First-principles data

We ran HSE06 on r2SCAN geometries on a Ga atom (neighbours O at 1.78, 1.85, 1.85 and 1.88 Å; nearest metal Zn at 2.99 Å; 3.89 Å from the defect) at an O vacancy (charge +1; the missing O was bonded to 3 Ga; nearest metals Ga at 1.6 Å, Ga at 2.0 Å, Ga at 2.1 Å, Zn at 3.1 Å and Ga at 3.1 Å) in amorphous Ga-Zn oxide (Ga:Zn = 5:1) (remark: not checked against measurements; a learned potential made the glass; this method's Ga and In couplings were 30 to 70% too small in two measured radicals; the isotropic part lacks core polarization; this form is never the stable one in HSE06) and found that its isotropic average Tr(A)/3 of the ⁶⁹Ga hyperfine tensor is 43.6 MHz, its ⁶⁹Ga principal HFCC (smallest in magnitude) is 42.0 MHz, its principal ⁶⁹Ga hyperfine coupling constant of intermediate magnitude is 42.6 MHz and its ⁶⁹Ga hyperfine principal value (largest in magnitude) is 46.3 MHz.
We ran transition-state theory on ωB97M-V//r2SCAN+rVV10 on the reaction O-SiMe3* + SiH2Cl2 → O-SiH2Cl* + SiMe3Cl (inhibitor's displacement; following O-H* + SiMe3(NMe2) → O-SiMe3* + HNMe2; the grafted Si is bonded to one O of the surface) on α-cristobalite SiO2(101) with 4.9 single Si-OH groups per nm² (1.63 nm² cell) (remark: not checked against measurements) and found that its log10(k/s⁻¹) from the adsorbed state at 300 °C is -9.2 and its log10(k/s⁻¹) from the adsorbed state at 400 °C is -6.3.